Simulation summary

rev-vdW-DF2 gives the reaction Ru(Cp)* + O* → Ru* + cyclo[CH(O)CHCHCHCH]* on Ru(10-15) (remark: the saddle is only one stage's, and another may be higher; the barrier may be far too high, as the path may not begin at the reactant's lowest pose; DFT didn't follow the whole path) a r(Ru···C) of the scissile bond in the transition structure of 2.15 angstrom, a r(C···O) of the newly forming bond in the transition structure of 1.80 angstrom, a modulus of the imaginary harmonic frequency of the transition structure on a rigid slab of 488 cm⁻¹, a q_ads(TS), net Bader charge of -0.79 e and a ZPE difference between transition state and initial state of -0.03 eV.